First-principles data

* Co2Ge3 (P-3m1), (01-11) surface: DFT (r2SCAN) surface energy γ 0.79 J/m2
* Mg13Cu15Be5 (P3m1): DFT (r2SCAN) heat of formation -0.10 eV/atom
* Ra3Pb6Te2Se7 (P-31m): r²SCAN+rVV10 mass density 7.52 g/cm³, energy relative to competing phases 33 meV atom⁻¹, atomisation energy per atom 3.77 eV/atom
* NaAgF4 (Cmc21): r²SCAN+rVV10 mass density 4.31 g/cm³, energy relative to competing phases 62 meV atom⁻¹, atomisation energy per atom 3.15 eV/atom [measured: NaAgF4 (KBrF4 type, I4/mcm): density 4.23 g/cm³ (powder, X-ray density)]
* CoNi8Cu6 (I4/m): DFT (r2SCAN) maximum on-site magnetic moment 2.06 μ_B, μ0M 0.47 T, absolute spin polarisation at the Fermi level 66 %, magnetic energy difference ΔE = E_other − EFM (lowest-energy other order) 24 meV per magnetic atom
* Al7TiV7BO28 (P1): hybrid DFT (HSE06) heat of formation -2.79 eV/atom
* Hf2TaO5N (P21/c): HSE06 (on a learned potential's structures, which DFT didn't relax again where its forces were small, with any size correction from that potential's own relaxations, and in HSE06's lattice) HSE06 migration barrier of interstitial Cu along the lowest-energy path 2.07 eV
* α-AgAlO2, Be-for-Al substitution (Be_Al): a hydrogen-like model (on r²SCAN's band mass) (remark: a hydrogen-like estimate) depth of the defect's deepest level from the nearer band edge 0.15 eV, acceptor level above the VBM 0.15 eV
* Hf3TiWC5 (Cm): DFT (r2SCAN) mean atomic volume 11.5 Å^3/atom
* PbSn9O20 (Cmmm): r²SCAN+rVV10 rigidity modulus 92 GPa, elastic modulus (E) 241 GPa
* LaTaC2 (R-3m): r²SCAN+rVV10 mass density 9.85 g/cm³, energy relative to competing phases 177 meV atom⁻¹, atomisation energy per atom 7.32 eV/atom, DOS(EF) 0.24 per eV per atom
* LiLa4Te5 (I4), (001)-oriented surface: DFT (r2SCAN) (remark: on the second side of (001), next to La) kinetic barrier to dissociation of surface-bound H2 with the r2SCAN meta-GGA 0.99 eV, ΔE‡_diss from H2(g) (r²SCAN) 0.86 eV, DFT-r2SCAN energy of side-by-side H2 dissociation products 0.36 eV, r2SCAN TS energy for H2 dissociation relative to the gas-phase molecule and clean surface 0.86 eV
* Nd2Ni2S (R-3m), (10-17) surface: DFT (r2SCAN) work function Φ 3.19 eV
* Ce3Ni3Sb4 (I-43d): DFT (r2SCAN) compression modulus 96 GPa
* AgTa2S4 (P63/mmc): r²SCAN+rVV10 heat of formation -1.04 eV/atom
* Co2TaAl (Fm-3m), elements: metals: DFT (r2SCAN) lowest antisite pair formation energy 1.81 eV